{"formula": "monoclinic Y₂Mg₂O₅", "sg": "P2₁/m", "xc": "r2SCAN meta-GGA", "mass per unit volume [g/cc]": 4.50, "E_compound − E_competing phases [meV atom⁻¹]": 70, "cohesive energy [eV/atom]": 6.28}
{"formula": "monoclinic KFeSe₂", "sg": "C2/c", "xc": "r²SCAN+rVV10", "mass per unit volume [g/cc]": 3.84, "E_compound − E_competing phases [meV atom⁻¹]": 45, "cohesive energy [eV/atom]": 3.68}
{"formula": "Zn3MoO5", "sg": "P1", "xc": "r2SCAN meta-GGA", "calculated bandgap [eV]": 0.51}
{"formula": "La2Ni2Se5", "sg": "C2", "xc": "r²SCAN+rVV10", "mass per unit volume [g/cc]": 6.78, "E_compound − E_competing phases [meV atom⁻¹]": 134, "cohesive energy [eV/atom]": 4.87, "Fermi-level density of states [per eV per atom]": 0.33}